According to r2SCAN, the Mn-Cu-Zn compound MnCu2Zn6 [#12] has an EFG tensor eigenvalue Vzz for Mn of 0.75 ×10²¹ V/m², an EFG asymmetry parameter η at the Mn site of 0.81, a magnitude of the Mn quadrupole coupling constant of 5.98 MHz, a position of the highest-frequency peak in the manganese NQR spectrum of 1.63 MHz, an EFG tensor eigenvalue Vzz for Cu of 0.59 ×10²¹ V/m² and an EFG asymmetry parameter η at the Cu site of 0.28.
According to r2SCAN, Pd7Ge2Te [#139] has an EFG tensor eigenvalue Vzz for Ge of -0.97 ×10²¹ V/m², an EFG asymmetry parameter η at the Ge site of 0.00, a magnitude of the Ge quadrupole coupling constant of 4.60 MHz, a position of the highest-frequency peak in the germanium NQR spectrum of 0.767 MHz, an EFG tensor eigenvalue Vzz for Te of 8.80 ×10²¹ V/m² and an EFG asymmetry parameter η at the Te site of 0.00.
At the r²SCAN+rVV10 level, C14H17FO4 [#2] shows an EFG tensor eigenvalue Vzz for F of 27.2 ×10²¹ V/m² and an EFG asymmetry parameter η at the F site of 0.16.
According to r2SCAN, Sc3RuIn3Sn2 [P-62m] has an EFG tensor eigenvalue Vzz for Sn of -8.98 ×10²¹ V/m² and an EFG asymmetry parameter η at the Sn site of 0.00.
According to r²SCAN+rVV10, BaPbSn2Cl8 [P-1] has an EFG tensor eigenvalue Vzz for Ba of 7.46 ×10²¹ V/m², an EFG asymmetry parameter η at the Ba site of 0.88, a magnitude of the Ba quadrupole coupling constant of 42.6 MHz, a position of the highest-frequency peak in the barium NQR spectrum of 23.9 MHz, an EFG tensor eigenvalue Vzz for Pb of -7.70 ×10²¹ V/m² and an EFG asymmetry parameter η at the Pb site of 0.25.
According to r²SCAN+U, the silver copper oxide AgCuO2 [#10] has an EFG tensor eigenvalue Vzz for Ag of 9.24 ×10²¹ V/m², an EFG asymmetry parameter η at the Ag site of 0.50, an EFG tensor eigenvalue Vzz for Cu of -3.13 ×10²¹ V/m², an EFG asymmetry parameter η at the Cu site of 0.72, a magnitude of the Cu quadrupole coupling constant of 16.6 MHz and a position of the highest-frequency peak in the copper NQR spectrum of 9.01 MHz.
At the r2SCAN level, the V-Fe-Al compound VFe5Al2 [#139] shows an EFG tensor eigenvalue Vzz for V of 1.02 ×10²¹ V/m², an EFG asymmetry parameter η at the V site of 0.00, a magnitude of the V quadrupole coupling constant of 1.29 MHz, a position of the highest-frequency peak in the vanadium NQR spectrum of 0.276 MHz, an EFG tensor eigenvalue Vzz for Al of -1.27 ×10²¹ V/m² and an EFG asymmetry parameter η at the Al site of 0.00.
According to r2SCAN, Ba2ZnO2F2 [#139] has an EFG tensor eigenvalue Vzz for Ba of -8.88 ×10²¹ V/m², an EFG asymmetry parameter η at the Ba site of 0.00, a magnitude of the Ba quadrupole coupling constant of 50.7 MHz, a position of the highest-frequency peak in the barium NQR spectrum of 25.3 MHz, an EFG tensor eigenvalue Vzz for Zn of 15.8 ×10²¹ V/m² and an EFG asymmetry parameter η at the Zn site of 0.00.
According to r²SCAN+rVV10, GaSiS3 [#162] has an EFG tensor eigenvalue Vzz for S of 8.12 ×10²¹ V/m², an EFG asymmetry parameter η at the S site of 0.37, a magnitude of the S quadrupole coupling constant of 13.6 MHz and a position of the highest-frequency peak in the sulfur NQR spectrum of 6.97 MHz.
According to r2SCAN, Zr3Ni4 [R-3] has an EFG tensor eigenvalue Vzz for Zr of 1.94 ×10²¹ V/m², an EFG asymmetry parameter η at the Zr site of 0.64, a magnitude of the Zr quadrupole coupling constant of 8.24 MHz and a position of the highest-frequency peak in the zirconium NQR spectrum of 2.31 MHz.
According to r²SCAN+U, Cs2KCrF6 [Fm-3m] has an EFG tensor eigenvalue Vzz for Cs of 0.00 ×10²¹ V/m², an EFG tensor eigenvalue Vzz for K of 0.00 ×10²¹ V/m², an EFG tensor eigenvalue Vzz for Cr of 0.00 ×10²¹ V/m², an EFG tensor eigenvalue Vzz for F of 7.42 ×10²¹ V/m² and an EFG asymmetry parameter η at the F site of 0.00.
At the r2SCAN level, the Ni-Pd-Sn compound NiPd2Sn4 [#12] shows an EFG tensor eigenvalue Vzz for Ni of -2.72 ×10²¹ V/m², an EFG asymmetry parameter η at the Ni site of 0.53, a magnitude of the Ni quadrupole coupling constant of 10.7 MHz, a position of the highest-frequency peak in the nickel NQR spectrum of 5.57 MHz, an EFG tensor eigenvalue Vzz for Pd of -5.67 ×10²¹ V/m² and an EFG asymmetry parameter η at the Pd site of 0.53.
At the r²SCAN+rVV10 level, the titanium tantalum selenide Ti2TaSe6 [#162] shows an EFG tensor eigenvalue Vzz for Ti of -3.02 ×10²¹ V/m², an EFG asymmetry parameter η at the Ti site of 0.00, a magnitude of the Ti quadrupole coupling constant of 18.0 MHz, a position of the highest-frequency peak in the titanium NQR spectrum of 3.86 MHz, an EFG tensor eigenvalue Vzz for Ta of -13.4 ×10²¹ V/m² and an EFG asymmetry parameter η at the Ta site of 0.00.
At the r²SCAN+rVV10 level, CuC4ONH7Cl [#12] shows an EFG tensor eigenvalue Vzz for Cl of -8.93 ×10²¹ V/m², an EFG asymmetry parameter η at the Cl site of 0.17, a magnitude of the Cl quadrupole coupling constant of 17.6 MHz and a position of the highest-frequency peak in the chlorine NQR spectrum of 8.87 MHz.
At the r²SCAN+rVV10 level, the silver palladium telluride AgPd2Te4 [#10] shows an EFG tensor eigenvalue Vzz for Ag of -5.16 ×10²¹ V/m² and an EFG asymmetry parameter η at the Ag site of 0.05.
According to r2SCAN, the Y-Co-Ni compound Y3Co8Ni [#166] has an EFG tensor eigenvalue Vzz for Ni of -4.18 ×10²¹ V/m², an EFG asymmetry parameter η at the Ni site of 0.00, a magnitude of the Ni quadrupole coupling constant of 16.4 MHz and a position of the highest-frequency peak in the nickel NQR spectrum of 8.18 MHz.